Task: estimate the r2SCAN on HSE06 geometries result for the N_O–Zn_Al pair in alpha-Al2O3 (charge 0, spin 1, about C1 symmetry, nucleus: Zn with 5 O at 1.91 to 2.22 Å and 1 N at 2.28 Å, part of the defect, 2.28 Å from the atom with the most spin) (remark: the isotropic part lacks core polarization).
Answer: a_iso(⁶⁷Zn) -12.2 MHz and b(⁶⁷Zn) (hyperfine convention A∥ = a + 2b) 3.60 MHz

Task: estimate the HSE06 on r2SCAN geometries result for an In atom (neighbours O at 2.06, 2.15, 2.18, 2.19, 2.20 and 2.29 Å; nearest metal Ga at 3.00 Å; 3.15 Å from the defect) at interstitial H (charge +1; as a hydroxyl; nearest metals Ga at 2.5 Å, Ga at 2.6 Å, Ga at 2.8 Å, Ga at 2.9 Å and In at 3.1 Å) in amorphous In-Ga oxide (In:Ga = 1:2) (remark: such values missed their lab check, which had only other elements; a learned potential made the glass; includes a lasting rearrangement of the glass).
Answer: C_Q(¹¹⁵In) 209 MHz and quadrupolar asymmetry 0.49

Task: estimate the transition-state theory on r2SCAN+rVV10 result for the etch step (*N)3Si(NH2) + HCl(g) → (*N)3SiCl + NH3(g) (HCl replacing NH2) on a-Si3N4 surface at coverages of 4.3 nm⁻² for NH2 and 4.3 nm⁻² for NH (at the Si that starts bonded to N at 1.72, N at 1.75, N at 1.77 and N at 1.77 Å, whose 1.72 Å bond breaks, 1.16 nm² cell) (remark: this method missed its lab check on barriers; a higher saddle may lie on the way; its edge-sharing tetrahedra may be unusually reactive; one patch of a glass that a learned potential made; one site of one small amorphous model; the saddle covers only a later part of the step; the surface is metastable, as it has a lower form).
Answer: log base 10 of the number of barrier crossings per second per open site from the gas at 600 °C and 1 Torr -0.8, log10(k/s⁻¹) for barrier crossing from the adsorbed state at 25 °C -17.4, log10(k/s⁻¹) for barrier crossing from the adsorbed state at 250 °C -4.2 and log10(k/s⁻¹) for barrier crossing from the adsorbed state at 600 °C 2.9

Task: estimate the r2SCAN result for Pd at the coincidence interface of Ru(0001) with N-terminated TiN(111) (substituting on the most compressed Ru site, one solute atom per 1.01 nm², matched at 16:13 surface cells, rotated by 13.9°, TiN strained by 0.3% and 0.3%) (remark: not checked against measurements; an idealized interface, with no sites tried inside the TiN).
Answer: impurity segregation energy with respect to the substitutional position in bulk Ru (negative = attractive) -0.25 eV